Calculated properties

WSeS, free-standing 2D crystal / DFT-PBE (remark: doubtful: it includes the strain energy of another functional's geometry) / mixing enthalpy ΔH_mix with respect to WSe2 and WS2 in the same 2D structure: -2.078 meV/atom